Relaxed structures from a DFT study of these cases:
- an O vacancy with added F near the interface of orthorhombic Hf0.5Zr0.5O2(100) on amorphous Al2O3
- an O vacancy near the interface of orthorhombic Hf0.5Zr0.5O2(100) on amorphous Al2O3

They can include metastable forms and reference structures, such as a clean host or a free molecule. Learned potentials proposed many of the starting structures, and made any amorphous part.

A periodic cell (Al54FHf25O181Zr25, charge +1), relaxed in r2SCAN:
286
Lattice="11.3069 0 0 0.0483 11.343 0 0 0 24.4208" pbc="T T T"
O 7.116 3.974 0.036
O 6.202 1.607 0.087
O 3.612 8.198 0.132
O 7.502 8.732 0.131
O 4.497 10.771 0.092
O 1.388 3.442 0.166
O 4.693 4.499 0.223
O 8.624 6.139 0.188
O 10.078 10.117 0.37
O 8.996 2.194 0.512
O 11.139 6.493 0.524
O 1.845 11.02 0.498
Zr 6.427 11.115 0.963
Zr 1.911 1.685 1.142
Zr 4.148 6.404 1.076
Zr 8.855 4.264 1.172
Zr 11.097 8.371 1.252
Hf 1.07 5.094 1.441
Hf 9.877 0.64 1.548
Hf 5.541 3.054 1.458
Hf 7.54 7.236 1.517
Hf 3.258 9.755 1.481
O 3.792 1.832 1.791
O 8.178 10.963 1.968
O 10.65 4.067 2.087
O 1.555 8.623 2.071
O 5.928 6.176 2.239
O 9.441 7.936 2.419
O 0.416 1.15 2.49
O 2.798 5.654 2.542
O 5.095 10.229 2.476
O 7.309 3.421 2.563
O 6.069 1.228 2.698
O 3.872 8.014 2.737
O 1.635 3.408 2.78
O 8.361 5.687 2.808
O 10.593 10.267 2.84
O 0.378 6.424 3.106
O 7.099 8.557 3.117
O 2.648 10.959 3.123
O 9.397 1.771 3.223
O 4.874 3.945 3.216
Zr 4.356 0.659 3.731
Zr 8.816 9.675 3.715
Zr 11.149 2.907 3.79
Zr 2.12 7.445 3.799
Zr 6.587 5.141 3.88
Hf 7.56 1.855 4.08
Hf 3.074 4.1 4.12
Hf 9.88 6.381 4.079
Hf 5.333 8.67 4.098
Hf 0.808 10.912 4.095
O 3.17 2.034 4.62
O 0.943 8.877 4.644
O 7.709 11.128 4.62
O 9.999 4.35 4.664
O 5.444 6.631 4.705
O 0.148 1.29 5.131
O 2.412 5.839 5.14
O 9.214 8.107 5.093
O 4.687 10.407 5.125
O 6.939 3.542 5.197
O 5.802 1.319 5.372
O 1.309 3.564 5.404
O 8.093 5.847 5.392
O 3.556 8.141 5.379
O 10.352 10.386 5.409
O 8.839 2.032 5.831
O 4.352 4.303 5.84
O 11.126 6.576 5.812
O 6.621 8.863 5.817
O 2.085 11.091 5.833
Zr 1.955 1.8 6.409
Zr 8.747 4.098 6.422
Zr 4.23 6.38 6.416
Zr 11.009 8.645 6.395
Zr 6.51 10.919 6.394
Hf 9.985 0.628 6.714
Hf 0.963 5.157 6.726
Hf 7.765 7.434 6.722
Hf 3.263 9.71 6.738
Hf 5.5 2.889 6.753
O 3.793 1.723 7.288
O 10.585 3.986 7.297
O 6.086 6.266 7.262
O 1.545 8.582 7.28
O 8.324 10.83 7.3
O 0.458 1.119 7.738
O 2.736 5.662 7.722
O 7.27 3.417 7.786
O 9.529 7.96 7.765
O 5.054 10.211 7.799
O 6.151 1.163 8.046
O 1.612 3.396 8.049
O 8.454 5.683 7.999
O 3.911 7.963 7.997
O 10.667 10.21 8.001
O 9.402 1.759 8.488
O 4.898 3.997 8.49
O 0.375 6.294 8.452
O 7.175 8.525 8.476
O 2.691 10.817 8.492
Zr 6.63 5.167 9.025
Zr 2.124 7.403 9.004
Zr 4.394 0.592 9.051
Zr 11.107 2.873 9.054
Zr 8.867 9.728 9.061
Hf 0.826 10.84 9.283
Hf 7.613 1.855 9.43
Hf 3.09 4.035 9.351
Hf 9.886 6.4 9.354
Hf 5.387 8.615 9.398
O 5.388 6.567 9.841
O 3.201 1.99 9.92
O 0.921 8.82 9.893
O 10.049 4.369 9.98
O 7.706 11.16 9.97
O 2.429 5.752 10.249
O 0.194 1.202 10.311
O 6.977 3.581 10.384
O 9.279 8.123 10.417
O 4.746 10.357 10.501
O 8.058 5.889 10.56
O 3.523 8.106 10.646
O 10.307 10.444 10.596
O 1.312 3.493 10.721
O 5.739 1.34 10.751
O 6.697 8.878 11.083
O 8.875 2.024 11.171
O 4.34 4.257 11.208
O 11.122 6.607 11.187
O 2.108 10.929 11.163
Zr 1.898 1.573 11.521
Zr 4.13 6.32 11.607
Zr 11.055 8.76 11.62
Zr 8.647 4.184 11.67
Zr 6.543 10.897 11.739
Hf 0.844 5.073 11.899
Hf 7.867 7.423 11.968
Hf 3.413 9.609 12.084
Hf 10.012 0.602 12.157
Hf 5.373 2.816 12.155
O 5.945 6.683 12.423
O 10.491 4.103 12.643
O 3.489 1.918 12.733
O 2.42 5.926 12.738
O 8.465 10.636 12.694
O 1.509 8.529 12.765
O 0.409 1.597 12.934
O 7.084 3.531 12.962
O 8.417 5.748 13.121
O 9.654 8.09 13.099
O 11.11 10.351 13.079
O 5.148 10.132 13.21
O 6.45 1.085 13.268
O 3.885 7.767 13.345
O 1.434 3.84 13.847
O 7.327 8.282 13.825
O 9.418 1.925 13.866
Al 10.987 2.934 13.9
O 2.793 10.482 13.875
Al 2.162 7.189 13.988
Al 5.661 7.633 13.976
O 4.473 3.721 14.115
Al 8.648 9.489 14.095
Al 7.799 2.542 14.232
Al 2.935 2.832 14.157
Al 1.156 9.911 14.168
O 0.382 6.323 14.41
Al 10.246 7.33 14.636
Al 7.789 5.62 14.758
Al 6.397 0.322 14.869
O 6.021 6.018 14.936
Al 4.168 10.064 14.931
Al 4.553 5.043 15.215
O 1.589 8.406 15.243
O 8.201 3.989 15.305
Al 1.062 4.916 15.348
O 2.865 5.763 15.345
O 10.075 9.016 15.341
O 7.759 10.526 15.29
O 5.09 8.545 15.398
O 2.329 2.095 15.543
O 6.947 1.819 15.573
O 10.926 3.768 15.569
O 0.755 10.957 15.642
O 9.041 6.567 15.682
O 4.968 0.037 15.807
Al 1.58 0.93 16.508
Al 9.445 3.717 16.511
O 3.248 9.926 16.534
Al 10.944 9.972 16.564
Al 2.134 8.678 16.888
O 4.506 4.732 16.968
Al 8.125 10.222 17.007
Al 4.94 8.112 17.055
Al 7.306 1.924 17.246
O 1.251 5.237 17.193
O 9.067 2.196 17.311
Al 3.013 5.635 17.434
O 7.987 8.589 17.437
O 9.754 10.858 17.436
O 7.693 5.505 17.503
Al 8.743 7.065 17.48
O 3.289 7.433 17.491
Al 4.307 11.083 17.509
F 5.836 6.742 17.584
O 7.223 0.234 17.773
O 2.735 0.658 17.845
O 0.394 1.372 17.771
O 0.666 9.144 17.774
O 8.941 4.821 17.917
Al 6.008 4.743 17.955
O 5.263 9.514 17.985
O 6.424 3.072 18.119
O 10.378 7.048 18.248
Al 10.049 1.078 18.334
Al 0.328 5.837 18.586
O 5.016 0.356 19.055
Al 1.592 1.119 19.164
O 3.144 5.419 19.285
Al 0.051 8.336 19.304
O 1.325 7.062 19.378
Al 6.852 0.144 19.485
O 1.666 2.909 19.713
O 10.815 4.78 19.735
O 5.837 4.966 19.69
Al 4.996 9.289 19.689
O 10.206 2.158 19.808
O 7.998 6.748 19.808
O 8.838 0.216 19.914
O 4.976 7.536 19.937
O 3.199 9.204 19.859
O 0.491 11.16 19.942
Al 3.088 7.266 19.962
Al 9.03 5.183 20.128
O 9.832 8.869 20.139
Al 3.058 3.929 20.235
O 4.428 2.857 20.337
O 8.119 3.728 20.341
O 6.845 1.616 20.448
Al 0.082 3.25 20.418
Al 6.267 3.366 20.443
Al 6.301 6.479 20.369
O 6.425 10.065 20.397
O 2.687 0.578 20.512
Al 4.363 1.112 20.486
Al 8.619 2.008 20.663
Al 2.022 10.258 20.75
Al 10.23 10.573 20.652
O 0.829 8.913 20.965
Al 8.899 7.701 21.197
O 9.336 6.002 21.676
O 3.037 7.194 21.849
O 2.51 4.344 21.925
O 4.945 0.326 21.985
O 0.216 2.819 22.125
O 6.385 6.28 22.103
O 7.734 8.717 22.059
Al 6.285 10.362 22.145
O 6.212 3.54 22.268
O 8.747 2.09 22.426
O 0.472 6.385 22.444
Al 0.261 8.14 22.434
O 2.758 10.125 22.416
O 10.293 10.586 22.395
O 5.277 8.929 22.555
Al 2.118 5.921 22.692
Al 3.579 8.601 22.848
Al 1.791 3.024 22.921
O 9.864 8.025 22.93
Al 6.57 7.814 23.132
Al 3.601 0.16 23.156
O 2.732 1.648 23.383
Al 7.263 2.511 23.371
Al 10.19 2.501 23.444
Al 6.041 4.994 23.409
Al 10.074 6.029 23.375
Al 8.832 9.609 23.423
O 7.437 10.91 23.381
O 10.053 4.248 23.814
O 0.824 8.973 23.838
Al 0.253 10.712 23.816
O 11.159 1.125 24.224
O 2.417 5.858 24.402
O 5.92 6.714 24.357

A periodic cell (Al54FHf25O181Zr25, charge +1), relaxed in HSE06:
286
Lattice="11.3069 0 0 0.0483 11.343 0 0 0 24.4208" pbc="T T T"
O 6.201 1.609 0.11
O 7.105 3.98 0.065
O 3.595 8.19 0.12
O 7.511 8.7 0.11
O 4.476 10.784 0.093
O 1.372 3.419 0.181
O 4.69 4.508 0.237
O 8.625 6.123 0.207
O 10.056 10.104 0.379
O 8.961 2.201 0.494
O 11.131 6.504 0.532
O 1.818 11.018 0.495
Zr 6.4 11.126 0.961
Zr 1.904 1.665 1.138
Zr 4.136 6.402 1.063
Zr 8.849 4.263 1.179
Zr 11.088 8.367 1.251
Hf 1.064 5.092 1.433
Hf 9.857 0.641 1.55
Hf 5.529 3.058 1.471
Hf 7.537 7.235 1.516
Hf 3.241 9.751 1.468
O 3.771 1.847 1.802
O 8.15 10.979 1.964
O 10.637 4.083 2.096
O 1.53 8.64 2.08
O 5.912 6.209 2.251
O 9.439 7.944 2.425
O 0.404 1.164 2.484
O 2.787 5.669 2.53
O 5.078 10.239 2.467
O 7.296 3.432 2.574
O 6.044 1.238 2.713
O 3.849 8.027 2.738
O 1.616 3.426 2.792
O 8.347 5.693 2.813
O 10.559 10.297 2.853
O 0.377 6.44 3.106
O 7.095 8.577 3.107
O 2.641 10.981 3.108
O 9.39 1.798 3.21
O 4.872 3.974 3.218
Zr 4.34 0.658 3.729
Zr 8.796 9.677 3.71
Zr 11.14 2.915 3.783
Zr 2.108 7.451 3.792
Zr 6.578 5.15 3.873
Hf 7.554 1.865 4.083
Hf 3.067 4.109 4.118
Hf 9.877 6.388 4.079
Hf 5.325 8.671 4.091
Hf 0.8 10.919 4.093
O 3.188 2.05 4.629
O 7.73 11.14 4.63
O 10.014 4.363 4.674
O 5.457 6.644 4.719
O 0.957 8.889 4.653
O 0.154 1.304 5.121
O 2.417 5.853 5.133
O 9.218 8.124 5.089
O 4.694 10.414 5.115
O 6.939 3.558 5.193
O 5.813 1.32 5.381
O 1.318 3.57 5.411
O 8.098 5.854 5.391
O 3.562 8.145 5.384
O 10.376 10.393 5.424
O 8.85 2.059 5.823
O 4.356 4.329 5.839
O 11.133 6.601 5.809
O 6.631 8.886 5.806
O 2.1 11.117 5.822
Zr 1.958 1.808 6.401
Zr 8.748 4.109 6.414
Zr 4.232 6.388 6.411
Zr 11.013 8.655 6.392
Zr 6.515 10.922 6.388
Hf 9.985 0.641 6.71
Hf 5.497 2.901 6.749
Hf 0.962 5.169 6.723
Hf 7.765 7.446 6.718
Hf 3.261 9.722 6.735
O 3.786 1.752 7.297
O 10.58 4.019 7.304
O 6.079 6.299 7.272
O 1.539 8.617 7.296
O 8.322 10.856 7.308
O 0.46 1.14 7.725
O 2.736 5.687 7.719
O 7.269 3.438 7.771
O 9.532 7.98 7.759
O 5.053 10.233 7.789
O 6.144 1.181 8.049
O 8.448 5.703 7.992
O 3.902 7.982 8.005
O 10.662 10.228 8.009
O 1.608 3.418 8.052
O 0.388 6.326 8.45
O 9.415 1.79 8.477
O 4.906 4.025 8.485
O 7.186 8.557 8.469
O 2.701 10.846 8.488
Zr 4.394 0.608 9.041
Zr 11.111 2.888 9.04
Zr 6.632 5.181 9.014
Zr 2.128 7.418 9.001
Zr 8.876 9.736 9.055
Hf 3.095 4.056 9.347
Hf 9.891 6.408 9.347
Hf 0.835 10.848 9.28
Hf 7.621 1.867 9.416
Hf 5.394 8.625 9.395
O 5.408 6.584 9.848
O 3.228 2.016 9.928
O 0.956 8.839 9.913
O 10.065 4.382 9.975
O 7.735 11.176 9.97
O 0.222 1.223 10.293
O 2.453 5.782 10.252
O 7.003 3.599 10.359
O 9.299 8.136 10.412
O 8.074 5.894 10.546
O 4.769 10.378 10.495
O 10.34 10.447 10.6
O 5.756 1.356 10.745
O 1.332 3.519 10.721
O 3.552 8.124 10.667
O 6.716 8.901 11.071
O 8.893 2.041 11.156
O 4.358 4.294 11.204
O 11.141 6.627 11.184
O 2.138 10.963 11.174
Zr 1.91 1.6 11.508
Zr 8.66 4.182 11.647
Zr 4.135 6.345 11.612
Zr 11.081 8.766 11.623
Zr 6.56 10.91 11.714
Hf 0.861 5.095 11.908
Hf 7.872 7.428 11.949
Hf 10.029 0.61 12.148
Hf 5.365 2.834 12.141
Hf 3.437 9.638 12.1
O 5.944 6.711 12.418
O 10.5 4.12 12.626
O 3.485 1.963 12.731
O 2.436 5.966 12.749
O 8.475 10.648 12.677
O 1.525 8.547 12.784
O 0.42 1.618 12.91
O 7.085 3.541 12.938
O 8.42 5.746 13.091
O 9.673 8.099 13.094
O 11.113 10.345 13.095
O 6.482 1.107 13.244
O 5.192 10.169 13.217
O 3.906 7.808 13.401
O 9.426 1.924 13.831
O 7.356 8.283 13.8
Al 10.987 2.946 13.881
O 1.432 3.87 13.857
O 2.826 10.476 13.89
Al 2.174 7.204 14.029
Al 5.682 7.653 13.969
O 4.454 3.764 14.133
Al 8.678 9.49 14.054
Al 7.78 2.49 14.179
Al 2.929 2.857 14.17
Al 1.185 9.909 14.176
O 0.369 6.335 14.423
Al 10.222 7.315 14.629
Al 7.768 5.561 14.707
Al 6.376 0.281 14.816
O 6.027 6.034 14.932
Al 4.175 10.024 14.978
Al 4.532 5.09 15.236
O 8.183 3.941 15.267
O 1.603 8.417 15.28
O 7.764 10.499 15.259
Al 1.032 4.926 15.365
O 2.848 5.813 15.374
O 5.24 8.588 15.431
O 10.028 8.98 15.391
O 6.98 1.75 15.543
O 2.297 2.076 15.517
O 10.901 3.758 15.547
O 8.996 6.539 15.644
O 0.739 10.949 15.632
O 4.983 0.022 15.81
Al 1.573 0.912 16.503
Al 9.418 3.651 16.477
O 3.227 9.953 16.529
Al 11.006 9.909 16.569
Al 2.215 8.639 16.945
Al 8.186 10.223 16.945
O 4.475 4.732 16.971
Al 5.946 8.307 16.98
Al 7.305 1.867 17.217
O 1.204 5.205 17.197
O 7.741 8.496 17.244
O 9.067 2.135 17.304
Al 8.723 6.961 17.422
O 7.641 5.454 17.46
Al 2.978 5.643 17.458
O 9.779 10.748 17.465
Al 4.285 11.076 17.5
F 5.782 6.731 17.604
O 7.251 0.17 17.762
O 2.726 0.677 17.843
O 0.372 1.329 17.765
O 8.888 4.808 17.833
O 3.067 7.373 17.78
O 0.698 9.111 17.799
Al 5.965 4.672 17.958
O 5.284 9.522 17.98
O 6.407 3.017 18.056
O 10.325 7.059 18.178
Al 10.041 1.022 18.367
Al 0.266 5.821 18.575
O 5.01 0.384 19.017
Al 1.571 1.107 19.159
O 3.096 5.351 19.295
Al 11.337 8.32 19.308
Al 6.808 0.123 19.464
O 1.18 6.982 19.509
O 1.632 2.883 19.727
O 10.74 4.753 19.71
O 5.832 4.915 19.69
Al 4.951 9.229 19.665
O 10.184 2.143 19.809
O 7.972 6.721 19.793
Al 3.038 7.241 19.772
O 3.172 9.207 19.838
O 8.845 0.191 19.899
O 0.467 11.168 19.938
O 4.958 7.503 19.952
O 9.793 8.844 20.111
Al 8.99 5.16 20.164
O 8.091 3.701 20.34
Al 3.028 3.895 20.255
O 6.835 1.589 20.439
O 4.412 2.836 20.374
Al 0.049 3.241 20.415
Al 6.264 6.439 20.374
O 6.367 10.05 20.381
O 2.672 0.56 20.5
Al 4.346 1.088 20.471
Al 6.248 3.337 20.499
Al 8.603 1.978 20.66
Al 2.01 10.247 20.742
Al 10.234 10.537 20.659
O 0.765 8.956 20.97
Al 8.88 7.687 21.203
O 9.301 5.99 21.69
O 2.991 7.197 21.812
O 2.483 4.323 21.937
O 4.919 0.309 21.975
O 7.709 8.712 22.041
O 0.19 2.822 22.127
O 6.379 6.257 22.108
Al 6.252 10.34 22.135
O 6.222 3.521 22.306
O 8.738 2.081 22.423
Al 0.25 8.127 22.431
O 2.74 10.106 22.411
O 10.248 10.577 22.402
O 0.446 6.373 22.464
O 5.26 8.911 22.564
Al 2.106 5.923 22.666
Al 3.558 8.569 22.816
Al 1.764 3.015 22.93
O 9.844 8.018 22.907
Al 3.575 0.145 23.144
Al 6.557 7.801 23.125
O 2.699 1.631 23.389
Al 7.292 2.508 23.418
Al 10.175 2.501 23.44
Al 6.038 4.986 23.427
Al 10.066 6.025 23.383
Al 8.808 9.6 23.416
O 7.391 10.886 23.39
O 10.04 4.245 23.829
O 0.788 8.968 23.84
Al 0.215 10.702 23.816
O 11.123 1.114 24.226
O 2.412 5.844 24.387
O 5.914 6.706 24.359

A periodic cell (Al54FHf25O181Zr25, net moment 1 μB), relaxed in HSE06:
286
Lattice="11.3069 0 0 0.0483 11.343 0 0 0 24.4208" pbc="T T T"
O 6.21 1.609 0.094
O 7.108 3.976 0.053
O 3.606 8.186 0.114
O 7.521 8.682 0.084
O 4.478 10.785 0.095
O 1.384 3.408 0.19
O 4.696 4.501 0.22
O 8.622 6.117 0.175
O 10.061 10.088 0.381
O 8.976 2.2 0.49
O 11.126 6.484 0.524
O 1.812 11.003 0.505
Zr 6.405 11.125 0.947
Zr 4.14 6.391 1.046
Zr 1.909 1.649 1.143
Zr 8.86 4.261 1.155
Zr 11.092 8.341 1.233
Hf 1.065 5.085 1.427
Hf 9.861 0.629 1.548
Hf 5.537 3.056 1.459
Hf 7.546 7.229 1.496
Hf 3.243 9.741 1.464
O 3.777 1.843 1.804
O 8.149 10.97 1.954
O 10.639 4.068 2.086
O 1.532 8.624 2.073
O 5.922 6.199 2.228
O 9.441 7.938 2.413
O 0.407 1.154 2.488
O 2.793 5.659 2.519
O 5.082 10.232 2.461
O 7.302 3.427 2.562
O 6.05 1.234 2.704
O 3.852 8.018 2.733
O 1.617 3.418 2.796
O 8.357 5.687 2.797
O 10.553 10.297 2.862
O 0.379 6.427 3.101
O 7.096 8.566 3.092
O 2.643 10.972 3.106
O 9.391 1.787 3.208
O 4.878 3.97 3.209
Zr 4.345 0.647 3.724
Zr 8.794 9.664 3.706
Zr 11.143 2.903 3.783
Zr 2.112 7.439 3.787
Zr 6.587 5.141 3.86
Hf 7.556 1.855 4.078
Hf 3.072 4.096 4.115
Hf 9.881 6.375 4.077
Hf 5.329 8.66 4.085
Hf 0.8 10.906 4.098
O 3.192 2.037 4.627
O 7.734 11.13 4.624
O 10.016 4.35 4.672
O 5.46 6.629 4.706
O 0.96 8.875 4.651
O 0.154 1.293 5.122
O 2.419 5.838 5.122
O 9.223 8.111 5.082
O 4.697 10.401 5.107
O 6.941 3.549 5.186
O 5.816 1.308 5.374
O 1.321 3.556 5.415
O 8.104 5.839 5.386
O 3.566 8.13 5.379
O 10.384 10.379 5.434
O 8.849 2.045 5.824
O 4.357 4.312 5.837
O 11.135 6.585 5.808
O 6.638 8.871 5.793
O 2.102 11.104 5.819
Zr 1.956 1.794 6.405
Zr 8.748 4.093 6.417
Zr 4.234 6.372 6.408
Zr 11.011 8.639 6.4
Zr 6.516 10.908 6.387
Hf 9.981 0.624 6.721
Hf 5.499 2.884 6.748
Hf 0.962 5.152 6.727
Hf 7.764 7.429 6.717
Hf 3.26 9.705 6.735
O 3.787 1.737 7.296
O 10.578 4.003 7.31
O 6.081 6.277 7.266
O 1.537 8.6 7.297
O 8.319 10.837 7.308
O 0.458 1.122 7.725
O 2.735 5.675 7.706
O 7.269 3.422 7.77
O 9.53 7.96 7.757
O 5.052 10.216 7.776
O 6.148 1.163 8.04
O 8.447 5.684 8.001
O 3.902 7.963 8
O 10.652 10.21 8.022
O 1.609 3.401 8.059
O 9.411 1.776 8.482
O 4.909 3.999 8.487
O 0.386 6.306 8.452
O 7.178 8.536 8.451
O 2.696 10.827 8.48
Zr 4.399 0.581 9.038
Zr 6.634 5.157 9.024
Zr 2.131 7.388 9.005
Zr 11.111 2.869 9.053
Zr 8.861 9.715 9.074
Hf 0.834 10.822 9.288
Hf 7.617 1.849 9.432
Hf 3.106 4.011 9.365
Hf 9.892 6.389 9.361
Hf 5.397 8.581 9.402
O 5.4 6.544 9.842
O 3.219 1.977 9.929
O 0.95 8.813 9.917
O 10.082 4.368 10.004
O 7.728 11.164 9.974
O 2.458 5.74 10.239
O 0.215 1.199 10.293
O 7.02 3.587 10.372
O 9.3 8.115 10.415
O 4.755 10.336 10.475
O 8.08 5.876 10.567
O 10.324 10.431 10.612
O 5.75 1.339 10.722
O 1.327 3.485 10.726
O 3.541 8.067 10.656
O 6.759 8.878 11.03
O 8.903 2.029 11.163
O 4.369 4.243 11.226
O 11.13 6.609 11.186
O 2.124 10.934 11.162
Zr 1.903 1.564 11.517
Zr 4.113 6.286 11.631
Zr 11.064 8.751 11.633
Zr 8.637 4.171 11.681
Zr 6.515 10.861 11.71
Hf 0.822 5.057 11.905
Hf 7.868 7.402 11.986
Hf 3.389 9.559 12.094
Hf 10.021 0.607 12.162
Hf 5.363 2.749 12.206
O 5.909 6.782 12.385
O 3.452 1.968 12.749
O 10.469 4.113 12.669
O 2.381 5.946 12.729
O 8.45 10.679 12.703
O 1.504 8.537 12.783
O 0.422 1.622 12.911
O 7.129 3.388 12.979
O 9.672 8.083 13.114
O 5.153 9.928 13.142
O 11.11 10.345 13.091
O 6.193 0.95 13.218
O 8.306 5.708 13.151
O 3.839 7.735 13.416
O 7.356 8.296 13.808
O 9.473 1.912 13.883
Al 11.015 2.946 13.927
O 1.414 3.879 13.865
Al 5.635 7.749 13.924
O 2.822 10.481 13.868
Al 2.134 7.179 14.04
O 4.438 3.789 14.136
Al 8.668 9.506 14.07
Al 2.915 2.881 14.179
Al 1.177 9.925 14.183
Al 7.957 2.652 14.331
O 0.356 6.353 14.446
Al 10.234 7.362 14.691
Al 6.403 0.327 14.845
Al 7.739 5.66 14.857
O 5.965 6.096 14.892
Al 4.165 10.048 14.967
Al 4.498 5.141 15.225
O 1.579 8.44 15.28
O 7.755 10.513 15.279
O 8.267 4.036 15.375
Al 1.015 4.943 15.392
O 2.803 5.83 15.362
O 5.226 8.638 15.421
O 10.034 9.049 15.38
O 7.029 1.797 15.509
O 2.291 2.093 15.524
O 10.921 3.763 15.585
O 0.738 10.985 15.624
O 9.024 6.602 15.698
O 4.983 0.052 15.789
Al 1.577 0.928 16.514
O 3.216 9.993 16.513
Al 11.005 9.957 16.579
Al 9.499 3.813 16.651
Al 2.204 8.678 16.941
O 4.409 4.731 16.952
Al 5.958 8.35 16.959
Al 8.192 10.202 16.966
Al 7.341 1.906 17.206
O 1.183 5.232 17.217
O 7.283 5.607 17.202
O 9.077 2.223 17.348
O 7.733 8.489 17.269
Al 2.945 5.671 17.477
O 9.774 10.794 17.466
Al 4.291 11.103 17.49
Al 8.692 6.806 17.57
F 5.547 6.852 17.611
O 7.269 0.203 17.742
O 2.736 0.699 17.849
O 0.381 1.334 17.781
O 3.02 7.402 17.781
O 0.719 9.195 17.81
Al 5.901 4.653 17.918
O 6.377 3.009 18.036
O 9.287 4.997 17.951
O 5.279 9.569 17.965
O 10.351 7.193 18.217
Al 10.042 1.065 18.374
Al 0.196 5.848 18.575
O 5.02 0.432 19
Al 1.589 1.117 19.173
O 3.112 5.374 19.305
Al 0.037 8.351 19.294
Al 6.801 0.156 19.438
O 1.18 7.004 19.503
Al 4.957 9.234 19.644
O 1.669 2.877 19.743
O 5.833 4.923 19.654
O 7.977 6.742 19.664
O 10.218 2.181 19.822
Al 3.02 7.26 19.764
O 3.181 9.225 19.842
O 8.872 0.234 19.89
O 10.877 4.801 19.861
Al 9.059 5.14 20.007
O 4.96 7.522 19.977
O 0.492 11.197 19.975
O 9.801 8.895 20.123
O 8.107 3.715 20.287
Al 3.044 3.913 20.255
Al 6.28 6.446 20.321
O 6.849 1.606 20.435
O 4.43 2.856 20.38
O 6.372 10.074 20.354
O 2.702 0.566 20.51
Al 4.368 1.109 20.469
Al 0.101 3.25 20.452
Al 6.27 3.356 20.466
Al 8.622 2.008 20.644
Al 2.022 10.26 20.749
Al 10.248 10.57 20.665
O 0.776 8.973 20.974
Al 8.878 7.699 21.135
O 9.277 6.007 21.595
O 2.984 7.205 21.818
O 2.494 4.324 21.944
O 4.946 0.317 21.971
O 7.713 8.717 22.007
O 6.406 6.262 22.064
Al 6.275 10.335 22.113
O 0.225 2.787 22.153
O 6.245 3.534 22.282
O 8.748 2.089 22.411
Al 0.247 8.125 22.412
O 2.754 10.112 22.419
O 10.249 10.581 22.412
O 0.436 6.37 22.457
O 5.272 8.919 22.561
Al 2.098 5.926 22.657
Al 3.57 8.571 22.808
Al 1.794 3.011 22.943
O 9.841 8.006 22.893
Al 3.602 0.147 23.131
Al 6.568 7.793 23.092
Al 10.043 6.021 23.314
O 2.725 1.626 23.407
Al 7.296 2.512 23.395
Al 10.189 2.491 23.435
Al 6.054 4.993 23.4
Al 8.819 9.588 23.4
O 7.402 10.877 23.385
O 10.035 4.245 23.794
O 0.788 8.955 23.831
Al 0.22 10.69 23.82
O 11.129 1.102 24.236
O 5.912 6.695 24.322
O 2.41 5.84 24.379
